NiCo3GeSi3 [R3, rhombohedral] by DFT-PBEsol → energy of formation -0.57 eV/atom
Na6Al2AsP3 [Cm, monoclinic] by PET-OMAD-S+D3(BJ) (machine-learned potential) → shear modulus (Hill average) 15.97 GPa, Young's modulus (Hill average) 39.98 GPa, highest zone-centre vibration of the computed cell 408.6 cm⁻¹, energy of mixing from Na3AlAs2 and Na3AlP2 in the Ibam structure 0.500 meV/atom, Poisson's ratio (Hill average) 0.251, longitudinal speed of sound in a polycrystal 4.478 km/s
BaSrCuO2Se [I4/mmm, tetragonal], (001) biaxial strain, ε = +1.5% by PET-MAD-S 1.6 (machine-learned potential) → volume 19.3 Å³/atom
zinc-blende CdS [F-43m, cubic], [110], [001] shear strain component = +1.5% by r²SCAN0 → calculated smallest direct gap 3.003 eV; vs experiment: unstrained CdS (sphalerite, F-43m): band gap 2.42 eV (298 K)
Pb2ZnSn3S6 [C2/m, monoclinic] by optB88-vdW → calculated smallest direct gap 0.676 eV
Cr3Si-type Nb3Rh by DFT-HSE06 (remark: doubtful: it includes the strain energy of another functional's geometry) → energy of formation -0.40 eV/atom
Cu2AuBiSe4 [I-42m, tetragonal] by BEEF-vdW (remark: doubtful: the cell and its end members may not have kept one structure) → energy of mixing from Cu3BiSe4 and Au3BiSe4 in the I-42m structure 6.232 meV/atom
SrCaPt2Ga [Imm2, orthorhombic], (010) biaxial strain, ε = -1.5% by SevenNet-0 (machine-learned potential) → lowest optical phonon at the zone centre (negative if imaginary) 57.37 cm⁻¹
ZnZr2Sn [I4/mmm] by DFT-PBEsol → elastic Debye temperature 316.8 K
LaLuAg2Cu2Zn6 [Imm2, orthorhombic], (010) biaxial strain, ε = -1.6% by DFT-r2SCAN → longest distance from Lu to its first shell of neighbours 2.950 Å, strain normal to the (010) plane 1.159 %
Pb4MgS3Se2 [I4mm] by DFT-HSE06 → volume 26.4 Å³/atom
Ti3Mn [Immm, orthorhombic], 1.5 GPa by BEEF-vdW → volume 15.1 Å³/atom
Sc2GaC [R3m] by DFT-r2SCAN → density 4.159 g/cm³, mean distance to the nearest neighbour 2.464 Å, lattice constant a 3.291 Å, lattice constant c 21.91 Å, mean distance from the Sc site to its 3 nearest neighbours 2.269 Å
NaScS2O8 [P-3m1] by DFT (LDA) → shear modulus (Hill average) 32.94 GPa, Young's modulus (Hill average) 82.57 GPa, elastic constant C11 141.2 GPa, elastic constant C12 73.04 GPa, elastic constant C13 23.08 GPa
SrRu2GeAs [I4mm, tetragonal] by DFT-r2SCAN → density of states within about 0.2 eV of the Fermi level 0.483 states/eV per atom
Ga2Al3As5 [Cm], -1.6% uniaxial strain along [100] by DFT-PBEsol → lowest optical phonon at the zone centre (negative if imaginary) 68.52 cm⁻¹